Calculated properties

CdMg3, (0001)-cut slab, around 10 Å in thickness by optB86b-vdW -> work function 4.0 eV
ScCoSi (Pnma), (010) surface, 8.0 Å film by r2SCAN meta-GGA -> work function 4.1 eV